- α-cristobalite SiO2(101) with a single-silanol density of 4.9 nm⁻², reaction O-GeMe3* + H → O-GeMe2* + CH4 (ligand's removal by a hydrogen atom; following O-H* + GeMe4 → O-GeMe3* + CH4; the grafted Ge is bonded to one O of the surface), 1.63 nm² cell: RPBE//r²SCAN+rVV10 (remark: not checked against measurements) energy barrier relative to the adsorbed reactants 0.42 eV, transition-state energy relative to the separated reactants 0.57 eV, reverse barrier from the adsorbed products 1.90 eV, largest energy rise from any state to any later state along the reaction coordinate, including product desorption 0.57 eV